Simulation summary

compound; case; theory; remark; result
a-SiCN:H (39 at.% H, Si36N22C28H54); reaction Si-N + HBr → Si-Br + H-N of one molecule with one Si-N bond, at one 1.77 Å bond picked for a low transition state, with the attacked Si bonded to 1 H, 1 N and 2 C, and the leaving N to 1 H and 2 Si at angles of 114° and 121° to the bond, in the product; r2SCAN+rVV10; the glass is a bond-switching model; "Bader charge on the attacked Si atom 2.68 e; Bader charge on the leaving N atom -1.62 e; net atomic charge of the molecule's Br from Bader analysis -0.70 e; partial charge (Bader) on the transferred H 0.42 e"
organosilicate glass (SiCOH) with two methyl groups to three Si (modelled as Si27C18O45H54); reaction Si-CH3 + HF → Si-F + CH4 of one molecule with one Si-CH3 bond, at one 1.83 Å bond picked for a low transition state, with the attacked Si bonded to 3 O and 1 C, and the leaving C to 3 H and 1 Si at angles of 109°, 110° and 113° to the bond, in the product; r2SCAN+rVV10; the glass is a bond-switching model; "Bader charge on the attacked Si atom 3.28 e; net atomic charge of the molecule's F from Bader analysis -0.85 e"
fluorosilicate glass (SiOF) with 7% F (modelled as Si36F8O68); reaction Si-F + H2 → Si-H + HF of one molecule with one Si-F bond, at one 1.58 Å bond picked as typical, with the attacked Si bonded to F at 1.58, O at 1.60, O at 1.61 and O at 1.61 Å, and the leaving F to 1 Si, with the molecule beside it, before it reacts; r2SCAN+rVV10; the glass is a bond-switching model; "Bader charge on the attacked Si atom 3.28 e; Bader charge on the leaving F atom -0.85 e; Bader charge q of the attacking H from the incoming molecule 0.01 e; partial charge (Bader) on the transferred H -0.01 e"
Si40C44H60 model of a-SiC:H at 42 at% H; reaction Si-Si + HF → Si-F + H-Si of one molecule with one Si-Si bond, at one 2.4 Å bond picked as typical, with the attacked Si bonded to 1 H, 1 C and 2 Si, and the leaving Si to 3 C and 1 Si at angles of 89°, 111° and 119° to the bond, with the molecule beside it, before it reacts; r2SCAN+rVV10; the glass is a bond-switching model; "Bader charge on the attacked Si atom 1.06 e; Bader charge on the leaving Si atom 2.19 e; net atomic charge of the molecule's F from Bader analysis -0.78 e; partial charge (Bader) on the transferred H 0.71 e"
vitreous Al2SiO5; reaction Si-O + H2O → Si-OH + H-O of one molecule with one Si-O bond, at one 1.66 Å bond picked as typical, with the attacked Si bonded to 4 O, and the leaving O to 1 Si and 2 Al at angles of 106° and 116° to the bond, at the transition state; r2SCAN+rVV10; "a learned potential made the glass; other bonds change too; the highest of 2 saddles; the attacked bond doesn't fully break; a higher saddle may lie on the way"; "Bader charge on the attacked Si atom 3.22 e; Bader charge on the leaving O atom -1.55 e; net atomic charge of the molecule's O from Bader analysis -1.43 e; partial charge (Bader) on the transferred H 0.70 e"
a-SiN:H ([H] = 20 at.%, cell composition Si44N62H26); reaction Si-H + HF → Si-F + H2 of one molecule with one Si-H bond, at one 1.47 Å bond picked as typical, with the attacked Si bonded to H at 1.47, N at 1.72, N at 1.75 and N at 1.85 Å, and the leaving H to 1 Si, with the molecule beside it, before it reacts; r2SCAN+rVV10; "the glass is a bond-switching model; other bonds change too"; "Bader charge on the attacked Si atom 2.95 e; Bader charge on the leaving H atom -0.63 e; net atomic charge of the molecule's F from Bader analysis -0.81 e; partial charge (Bader) on the transferred H 0.69 e"
amorphous SiO2 with one OH group to six Si (modelled as Si36O75H6); reaction Si-O + NH3 → Si-NH2 + H-O of one molecule with one Si-O bond, at one 1.62 Å bond picked for a low product, with the attacked Si bonded to 4 O, and the leaving O to 2 Si at an angle of 152° to the bond, at the transition state; r2SCAN+rVV10; the glass is a bond-switching model; "Bader charge on the attacked Si atom 3.23 e; Bader charge on the leaving O atom -1.56 e; net atomic charge of the molecule's N from Bader analysis -1.51 e; partial charge (Bader) on the transferred H 0.52 e"